Calculations on an H atom (neighbours In at 1.85 Å (which has 5 O), In at 2.04 Å (5 O); nearest O at 2.44 and 2.69 Å) at an O vacancy holding one H (charge +1; as H on metal; the missing O was bonded to 3 In; nearest metals In at 1.9 Å, In at 2.2 Å, In at 2.3 Å, Ga at 2.9 Å and Ga at 3.5 Å) in a-InGaZnO4 cooled at a rate of 3 × 10¹² K/s with r2SCAN (remark: such values missed their lab check, which had only other elements; a learned potential made the glass) yield a quadrupole coupling C_Q of ²H of 0.059 MHz and a field-gradient asymmetry η of 0.22.